{"formula": "dipolar dissociation (DD) channel e⁻ + CFBrI → F⁻ + [CBrI]⁺ + e⁻ (gas phase)", "xc": "r²SCAN-D4//ωB97X-D3(BJ)", "remark": "not checked against measurements", "thermochemical reaction threshold ΔE(0 K) [eV]": 9.40}
{"formula": "bare, distorted (100) surface of cubic TaN", "case": "surface Ta atom (bonded to H and 5 N, and to Si of the adsorbate; 0.6 Å below the adsorbate-free surface's top heavy atom; one of 2 alike) beside reacted Si2H6 (split into 2 × SiH3 (on Ta)), adsorbed at a surface density of 0.65 × 10¹⁴ per cm²", "xc": "r²SCAN+rVV10", "remark": "the thin slab distorts; the surface is metastable, as it has a lower form; other products may be lower", "Ta–H bond length [Å]": 1.95, "min. Ta-N bond distance [Å]": 2.19, "maximum Ta–N bond length [Å]": 2.36, "distance from surface Ta to the bonded Si atom of the adsorbate [Å]": 2.91}
{"formula": "polar orthorhombic (Pca21) Hf0.5Zr0.5O2 with Sc on 6.25% of the cation sites and compensating vacancies on 1.56% of the O sites", "case": "(001) film at +2% biaxial strain, one quasi-random Hf15Zr15Sc2O63 cell, uniform polarization reversal with the polar and spacer layers swapping roles", "xc": "r²SCAN+rVV10", "remark": "this method missed its lab check; the path passes a structure below both polar states; real films switch at far lower fields", "ideal coercive field from the steepest point of the switching energy profile, forward [MV/cm]": 26.5, "intrinsic switching field from the maximum slope of the energy path, backward [MV/cm]": 23.6}
{"formula": "cubic Cu", "sg": "No. 225", "case": "pair of substitutional Ru and S atoms on the Cu sublattice, 3.80 Å pair in a 108-site cell, parent sites 3.57 Å apart, 4 host atoms common to both first shells", "xc": "PBEsol on rescaled r²SCAN geometries", "remark": "the same calculation in r2SCAN missed its lab check on indium's pairs in Cu and Ag", "binding energy of the complex (positive if association is favoured) [eV]": -0.073}